Computed values

| Formula | Symmetry | System | Method | Remark | Result |
|---|---|---|---|---|---|
| SiH4* + F* -> SiH3* + HF* step on the Si-terminated NbSi2(10-12) slab | - | - | optB88-vdW//rev-vdW-DF2 | not checked against measurements | reaction energy (each species adsorbed separately) 0.94 eV |
| gas-phase dissociative electron attachment e⁻ + Mo(allyl)2 → Mo(allyl)⁻ + allyl | - | - | r²SCAN-D4//ωB97X-D3(BJ) | not checked against measurements; a ground state's spin is unsure | thermochemical threshold energy at 0 K 2.37 eV |
| rhodium aluminide | Pm-3m, no. 221 | Al-site vacancy | RPBE | the same calculation in r2SCAN missed its lab check on diffusion in compounds | effective formation energy (stoichiometric crystal at 300 °C) 0.76 eV |
| the gas-phase dissociative electron attachment e⁻ + MoO2(acac) → MoO2 + acac⁻ | - | acac: acetylacetonato | r²SCAN-D4//ωB97X-D3(BJ) | not checked against measurements | thermochemical threshold energy at 0 K 2.45 eV |
| single Mo atom adsorbed on the S side of free-standing 2H Janus MoSSe monolayer | - | - | dielectric-dependent range-separated hybrid r²SCAN | the same atoms are lower as another defect; such values missed their lab check | transition level above valence band (+1/0) 1.69 eV; transition level below conduction band (+1/0) 0.91 eV; transition level relative to the vacuum level (+1/0) -4.65 eV |
| carbon–zinc neutral-atom pair in isolation | - | lowest-lying state found, measured from the free-atom dissociation limit | scalar-relativistic LDA | not checked against measurements | interaction energy (0.125 Å apart) 8698.0 eV; interaction energy (0.15 Å apart) 6287.8 eV; interaction energy (0.2 Å apart) 3561.3 eV; interaction energy (0.25 Å apart) 2197.3 eV; interaction energy (0.3 Å apart) 1456.4 eV; interaction energy (0.35 Å apart) 1018.0 eV |
| C9H7NO(aq) | - | singlet, protonated at phenolic O; ligand, in any protonation state: 8-hydroxyquinolinate | ωB97M-V/SMD//B3LYP-D4 with no outer waters | - | intrinsic atomic orbital charge on the most negative donor atom -0.56 e; intrinsic atomic orbital charge on the most positive H 0.407 e |
| β-Si3N4 | P63/m | Se on N's site, on the N site with 3 Si neighbours at a mean 1.73 Å, net spin 0 μB at charge +1 and 1 μB at charge 0, in a metastable form at charge +1 | DFT (r2SCAN) | one charge is never the lowest (negative U); one vibration describes it poorly; from an extrapolated curve; such barriers missed their lab check, and real ones can be far lower | classical capture barrier from the configuration-coordinate curves (electron capture at charge +1) 0.03 eV; Marcus capture barrier (electron capture at charge +1) 0.03 eV; Marcus capture barrier (hole capture at charge 0) 0.09 eV |